Task: estimate the HSE result for magnesium- and molybdenum-codoped wurtzite AlN, with 6.25% and 2.08% of cation sites occupied, respectively (cell and ions relaxed to zero stress, single Al$_{44}$Mg$_{3}$MoN$_{48}$ SQS cell) (remark: the same calculation in r2SCAN+rVV10 missed its lab check).
Answer: optical permittivity perpendicular to c 4.29 and optical permittivity along c 4.53

Task: estimate the DD-PBE0 result for oxygen vacancy in amorphous In–Ga–Zn–O (In:Ga:Zn = 1:3:2) (simulation cell of 168 atoms, sample ID 8, Fermi level at the conduction band bottom, energies vs. ½O$_{2}$) (remark: a learned potential made the glass; not checked against measurements).
Answer: formation energy at the most stable site (charge +2) 3.71 eV and formation energy at the most stable site (charge 0) 2.94 eV

Q: What does r²SCAN + T-matrix and Boltzmann transport give for $\mathrm{Li_{i}}$ in indium gallium zinc oxide (ZnInGaO$_{4}$) in R3m (orientationally averaged, ordered configuration, 1×10²⁰ cm⁻³ defects in the +1 charge state, without scattering by free carriers) (remark: this method missed its lab check on dopants that give free carriers; the defect's scattering is probably a little low; the real, disordered material conducts heat much less well)?
A: The lattice thermal conductivity at 300 K (free paths limited by boundaries to 20 nm) is 5.11 W/(m K), the lattice thermal conductivity at 300 K (free paths limited by boundaries to 100 nm) is 8.77 W/(m K) and the lattice thermal conductivity at 300 K (free paths limited by boundaries to 1000 nm) is 15.0 W/(m K).

Q: What does r²SCAN+rVV10 give for Pca2₁ HfO$_{2}$ with 6.25% Ca on cation sites, compensated by vacancies on 3.12% of O sites (Hf$_{30}$Ca$_{2}$O$_{62}$ SQS (one configuration), (001) film, in-plane strain 0% biaxial, single domain, long axis labelled 1, polarization axis labelled 3 with its sense taken from the fluorite parent) (remark: not checked against measurements)?
A: The elastic constant C44 is 90 GPa, the elastic constant C55 is 82 GPa and the elastic constant C66 is 116 GPa.

Task: estimate the r²SCAN on r²SCAN+rVV10 geometries result for the reaction Si-N + NH3 → Si-NH2 + H-N of one molecule with one Si-N bond in amorphous Si$_{46}$N$_{32}$C$_{26}$H$_{28}$ (SiCN:H, [H] = 21 at.%) (at one 1.79 Å bond picked for a low transition state and for a low product, with the attacked Si bonded to 1 H and 3 N, and the leaving N to 3 Si at angles of 89° and 120° to the bond) (remark: the same calculation in r2SCAN+rVV10 missed its lab check on reaction energies; the glass is a bond-switching model; this glass's gap and easiest reactions may be those of defects; the molecule falls apart with next to no barrier).
Answer: reaction energy (from the free gas and the empty glass, negative if favourable) -0.89 eV

Q: What does LAK on r²SCAN geometries give for hexagonal ZnO (P63mc) with I substituting for 6.25% of the O atoms (2.6×10²¹ cm⁻³) (periodically doped with neutral impurities, r2SCAN cell parameters from before doping, excluding SOC) (remark: not checked against measurements)?
A: The Fermi level above the conduction band edge (undoped host with as many electrons in rigid bands) is 1.737 eV and the density of states at the Fermi level (undoped host with as many electrons in rigid bands) is 3.3e+21 per eV per cm³.

Q: What does ωB97M-V/SMD//B3LYP-D4 give for hydrolysis of the Si–Ge bond in the SiGe cluster model Si(GeH$_{3}$)$_{2}$F-GeH$_{3}$ by H2O in aqueous solution (3 additional explicit water molecules, pure water, associative mechanism) (remark: this method missed its lab check)?
A: The electronic energy of the product complex relative to the separated reactants is -102.5 kJ/mol.

Task: estimate the GGA-PBEsol result for Pca2₁ HfO$_{2}$ with 12.5% Bi on cation sites, compensated by vacancies on 3.12% of O sites (cell and ions relaxed to zero stress, single Hf$_{28}$Bi$_{4}$O$_{62}$ SQS cell).
Answer: mean static permittivity (at fixed strain) 25.5, static permittivity along the long axis a (at fixed strain) 22.8, static permittivity along b (at fixed strain) 26.6 and static permittivity along the polar axis c (at fixed strain) 27.3